At the TASK level, interstitial H near the interface of amorphous SiO2 on β-Ga2O3(010) (0.6 Å into the amorphous SiO2 from interface 2, bonded to 1 O at charge +1, bonded to 1 Ga at charge -1) (remark: one site in one model; one charge is only metastable; the same calculation in HSE06 missed its lab check) shows a transition level above valence band of β-Ga2O3 (+1/0) of 5.37 eV.